Q: What does PW91 give for trigonal N6 W5 Zr1 (P$\bar{3}$1m)?
A: The DOS within ~0.4 eV of E$_{F}$ is 0.436 states/eV per atom.

Q: What does vdW-DF give for orthorhombic Hf2 O8 V1 Zr1 (Cmmm)?
A: The DOS within ~0.4 eV of E$_{F}$ is 0.274 states/eV per atom, the degree of spin polarisation around E$_{F}$ is 99.55 % and the largest on-site spin moment is 0.995 μB.